Computed values

compound, space group, method, result
AlBeIr2, Fm-3m, r2SCAN, atomic volume 12 Å³ per atom
NaAlTe2, I4/mcm, r2SCAN, ΔHf -0.8 eV/atom
sodium potassium fluorosilicate, F-43m, PBE, mass density 2.55 g/cm³; formation energy ΔEcp relative to the most competing phases 18 meV/atom; E_coh per atom 4.59 eV/atom
AgCu3Cl4, C2/m, r2SCAN, ΔHf -0.5 eV/atom